Neutral interstitial Li in HfZr$_3$S$_6$Se$_2$ in P1, No. 1 (24-atom cell, from the pure elements) was studied in HSE06+D3(BJ) (remark: doubtful: it includes the strain energy of another functional's geometry), where its ΔE$_f$ equals -2.0 eV.